Q: What does r2SCAN give for the YInSn (112̄0) surface (space group P3m1) (4.6 Å film)?
A: The workfunction is 4.33 eV.

Task: estimate the PBEsol result for the AgSn (110) surface (space group I4/m) (15.0 Å film).
Answer: specific surface energy 0.51 J m⁻²

Q: What does r2SCAN give for Mg₂ZnCdS₄ (space group Cm)?
A: The CBM effective mass is 0.24 m0.

Q: What does HSE06 give for the Cs₃TaO₄ (100) surface (space group I4̄2m) (6.1 Å film)?
A: The calculated energy band gap is 3.96 eV.

Task: estimate the LDA result for MnNi₃Ga (space group C2/c).
Answer: density of states N(E) averaged over approximately E_F ± 0.2 eV 0.718 states/eV per atom, spin polarisation of the electronic states near the Fermi level -6.21 % and maximum site-projected spin moment 3.217 μ_B

Task: estimate the PBEsol result for Mg2Au3Ag4 (space group C2/m).
Answer: density of states N(E) averaged over approximately E_F ± 0.4 eV 0.258 states/eV per atom

Q: What does PBE0-1/3 give for Al incorporated on the vanadium sublattice (Al_V) in TaVO₅ (space group Pnma) (1 in 4) (remark: doubtful: the moment doesn't fit the electron count, so bands are partly filled on this k-mesh)?
A: The calculated largest gap near E_F is 2.586 eV, the calculated energy gap between occupied and unoccupied states is 0.000 eV, the total magnetic moment per cell is 1 μ_B and the maximum site-projected spin moment is 0.284 μ_B.

Q: What does PBEsol give for Ag₃Cu₄ (space group I4/mmm)?
A: The cell volume per atom is 13.6 Å³ per atom.

Task: estimate the PET-MAD-S 1.6 (machine-learned potential) result for a neutral S vacancy in Hg4SSe2Te (space group I-42m) (32-atom cell, from the pure elements).
Answer: defect formation energy 1.94 eV

Q: What does r2SCAN+D4 give for Si incorporated on the Al sublattice (Si_Al) (3-fold site) in Ga₂AlN₂As (space group P3m1) (1 in 6)?
A: The density of states N(E) averaged over approximately E_F ± 0.4 eV is 0.153 states/eV per atom.

Q: What does r2SCAN+rVV10 give for a neutral Mg-on-Ni antisite (Mg_Ni) in SrMg₁₁Ni (space group C2/m) (52-atom cell, from the pure elements) (remark: doubtful: it includes the strain energy of another functional's geometry)?
A: The defect formation energy is -0.11 eV.

Task: estimate the r2SCAN result for the FeCo₈Ni₃ (101̄0) surface (space group P3̄1m) (11.1 Å film).
Answer: mean NN distance 2.401 Å, film thickness measured between the outermost atomic centers 9.757 Å and shortest interatomic contact 2.336 Å